DFT results

Within r2SCAN+rVV10, an O dangling bond (backed by one Al and one H) with added H near the interface of amorphous Al2O3 on monolayer WSe2 (0.8 Å into the amorphous Al2O3 from interface 2) (remark: one site in one model; a lower structure may be missing; not checked against measurements) is found to have a binding energy (positive if bound) relative to interstitial H 4.8 Å into the amorphous Al2O3 (Fermi level at the VBM of monolayer WSe2) of 1.11 eV, a binding energy (positive if bound) relative to interstitial H 4.8 Å into the amorphous Al2O3 (Fermi level at mid-gap of monolayer WSe2) of 1.11 eV and a binding energy (positive if bound) relative to interstitial H 4.8 Å into the amorphous Al2O3 (Fermi level at the CBM of monolayer WSe2) of 0.83 eV.